DFT results

[DFT (PBEsol)] TaSbO5 [I4mm], at 9 GPa: volume = 17 Å³/atom
[DFT (PBE)] hcp Ag: B_0 = 91 GPa [experiment: Ag (Fm-3m): bulk modulus 100.7 GPa (298 K, isothermal)]
[DFT (PBE)] Ga3Se2S, sheet, +3% biaxial strain in its plane: average in-plane stress (tensile positive) = 2.359 N/m
[PBE0] CuPt-type GaInAs2 (remark: doubtful: the run may have ended in a false, metastable or unconverged electronic or spin state): computed min. direct gap = 1.113 eV [experiment: Ga0.5In0.5As (alloy, F-43m): band gap 0.72 eV (polycrystal, 300 K, direct, n = 5e16 to 2.5e18 cm-3, photoconductivity)]
[r2SCAN meta-GGA] L21 ZnNi2Ge, at 3 GPa (remark: without LO-TO splitting): maximum zone-center phonon frequency (no LO-TO splitting) = 227 1/cm
[DFT (PBE)] Zn4Cd2S3Te3 [Cm], (001) in-plane biaxial strain of +3%: volume = 27 Å³/atom
[HSEsol] CrAgS2 [R3m], (0001) in-plane biaxial strain of +2%: magnetic moment per atom = 0.8 μB/atom
[HSE06@PBE] Hf2SrBaO6 [Fm-3m], (001) in-plane biaxial strain of -2.4%: computed bandgap energy = 5.4 eV